Calculated properties

With r2SCAN+rVV10, we obtain for the reaction Hf(NMe2)4 → Hf(NMe2)3* + NMe2* (Hf(NMe2)4 = tetrakis(dimethylamido)hafnium) on amorphous TiO<sub>2</sub> with 4.1 OH/nm² (in-plane cell area 1.46 nm²) (remark: one patch of a glass that a learned potential made) a final-state (FS) bond length of the new Hf–O bond of 2.06 Å and a final-state (FS) bond length of the new N–Ti bond of 1.92 Å.

With DFT (r2SCAN), we obtain for an O atom (bonded to 2 In and 1 Ga; to 3 In and 1 Ga without the defect; 3.61 Å from the defect) at interstitial H (charge -1; as a hydroxyl; nearest metals Ga at 2.5 Å, In at 2.7 Å, Zn at 3.0 Å, In at 3.4 Å and In at 3.5 Å) in a-InGaZnO<sub>4</sub> model prepared by cooling at 270 K/ps (remark: not checked against measurements; a learned potential made the glass; it may ionize in a larger cell; metals trap two of the electrons, and in HSE06 such forms are almost never as stable as charge +1; without the cell's charged background, about 0.2 eV higher per unit of positive charge; with the core hole its sign may differ) an initial-state contribution to the O 1s binding energy shift from the average over O atoms in the defect-free film of -0.33 eV and an initial-state O 1s core-level binding energy shift relative to the same atom in the defect-free structure of -0.14 eV.

With r2SCAN+rVV10, we obtain for the band of the bend of OH bonded to Si (mixed with the Si-O stretch of OH bonded to Si; one mode per cell) at the reacting site after the step O-H* + SiHCl3 → O-SiHCl2* + HCl on amorphous SiO2 with 4.1 OH per nm² (1.5 nm² cell) (remark: such values missed their lab check in r2SCAN+rVV10; one small patch, and a learned potential made the glass; the product may have lower forms) a harmonic vibrational frequency of 899 1/cm.

Calculations on H interstitial in amorphous Ga-Zn-O (Ga:Zn = 5:1) (model 6 (174 atoms/cell)) with r2SCAN + transition-state theory (remark: a learned potential made the glass; not checked against measurements) yield a H/D diffusivity ratio, D<sub>H</sub>/D<sub>D</sub>, at 100 °C of 3.6, a H/D diffusivity ratio, D<sub>H</sub>/D<sub>D</sub>, at 200 °C of 2.4, a H/D diffusivity ratio, D<sub>H</sub>/D<sub>D</sub>, at 300 °C of 1.9 and a H/D diffusivity ratio, D<sub>H</sub>/D<sub>D</sub>, at 400 °C of 1.7.

Calculations on Cu3Au-type HfIr<sub>3</sub> (single-crystalline, specularity parameter p = 0, average over crystal orientations) with r2SCAN + a Boltzmann size-effect model (remark: not checked against measurements; its bulk resistivity comes from a calculation that missed its lab check) yield a ρ(295 K) of a square wire, w = h = 5 nm of 27.8 micro-ohm cm, a ρ(295 K) of a square wire, w = h = 10 nm of 19.2 micro-ohm cm, a ρ(295 K) of a square wire, w = h = 20 nm of 14.8 micro-ohm cm and a ρ(295 K) of a square wire, w = h = 50 nm of 12.2 micro-ohm cm.

Calculations on O vacancy in the vicinity of the a-InGaZnO<sub>4</sub>/a-HfO<sub>2</sub> interface (z = 3.1 Å into a-HfO<sub>2</sub> (z = 0 at interface 1), bonding neighbors: 3 Hf) with DFT (r2SCAN) (remark: one site in one model; shallow levels aren't counted; a nearby site is lower; a lower state of another sort isn't counted; a lower structure may be missing) yield a charge state stable throughout the band gap of amorphous InGaZnO<sub>4</sub> of 2 e.

Calculations on a free-standing 1.77 nm thick (110) film of Cu (copper) (space group Fm-3m) (number of atomic layers N = 14) with RPBE on rescaled r2SCAN geometries (remark: not checked against measurements) yield a per-atom excess energy E<sub>exc</sub> vs. bulk (0 K) of 0.110 eV atom⁻¹ and an energy relative to bulk, normalised to the nominal surface area (T = 0 K) of 1.29 J m⁻².

Calculations on interstitial Ta in Si2ON2 (space group Cmc21) with DFT (r2SCAN) yield a QTAIM charge of the Ta atom with the defect in the +4 charge state of 2.46 e, a QTAIM charge of the Ta atom with the defect in the +3 charge state of 1.98 e, a QTAIM charge of the Ta atom with the defect in the 0 charge state of 1.20 e, a QTAIM charge of the Ta atom with the defect in the -1 charge state of 1.03 e, a QTAIM charge of the Ta atom with the defect in the -2 charge state of 2.05 e and a QTAIM charge of the Ta atom with the defect in the -3 charge state of 0.64 e.

Calculations on an antipolar Pbca Hf<sub>0.5</sub>Zr<sub>0.5</sub>O<sub>2</sub> (210) slab in vacuum (7 cation layers) (Miller indices referred to a 10.0 × 5.2 × 5.1 Å cell, alternating Hf and Zr planes, clean surface) with r2SCAN+rVV10 (remark: not checked against measurements; the k-mesh can miss a band edge) yield an ionisation energy I measured to the upper of the slab's two vacuum levels of 5.59 eV, an E<sub>vac</sub> − E<sub>VBM</sub> at the surface with the lower E<sub>vac</sub> of 5.34 eV, an electron affinity E<sub>ea</sub> of the termination with the higher vacuum energy of 2.04 eV, a χ (surface with lower E<sub>vac</sub>) of 1.79 eV and a calculated bandgap (counting any surface states) of 3.55 eV.

With PBEsol ΔSCF on r2SCAN+rVV10 geometries, we obtain for a C atom (in C5H7O2; bonded to O and 2 C; one of 2 alike) of reacted acetylacetone (enol) (split into C5H7O2 (on Hf) and H (on O)) on OH-terminated m-HfO<sub>2</sub>(001) (7.6 bridging OH nm⁻²) (surface coverage 0.95 nm⁻²) (remark: its lab check passed, but had no case like this; other products may be lower) a C 1s BE (vs. E<sub>vac</sub> of the adsorbate-free surface, one-point calibration to experiment) of 291.79 eV.

Calculations on the gas-phase reaction LaCp3(NHMe2) → LaCp3 + HNMe2 with r2SCAN-D4//PBE0-D3(BJ) (remark: not checked against measurements) yield a DH_298 (bond dissociation enthalpy) of 79.7 kJ mol⁻¹.

Calculations on substitutional Si on one Al site 2.9 Å below the Al-terminated NiAl(100) surface with rev-vdW-DF2 (remark: this method missed its lab check on pure metals; the clean slab may be magnetic) yield a substitution energy of Si for Al relative to bulk Si and bulk Al of 0.51 eV.